DFT results

With scalar-relativistic r²SCAN, we obtain for an isolated neutral Cl–Ca atom pair (lowest-energy electronic solution found, classical scattering integral over the repulsive part of the pair potential, Ca impact on Cl at rest, energy as E$_{lab}$) (remark: not checked against measurements) a stopping cross section due to elastic nuclear collisions at 213 eV of 371 eV Å², a stopping cross section due to elastic nuclear collisions at 639 eV of 638 eV Å², a stopping cross section due to elastic nuclear collisions at 2131 eV of 955 eV Å² and a stopping cross section due to elastic nuclear collisions at 6392 eV of 1240 eV Å².

Calculations on the reaction Hf(OtBu)4 → C16H35HfO4* + H* (by C-H scission; Hf(OtBu)4 = tetrakis(tert-butoxo)hafnium) on clean (0001) surface of ruthenium (A = 1.57 nm² per cell) with RPBE//r²SCAN+rVV10 (remark: r2SCAN+rVV10 missed its lab check on barriers) yield a surface reaction barrier starting from the adsorbed state of 0.65 eV and an apparent barrier (transition state vs. separated reactants) of 2.68 eV.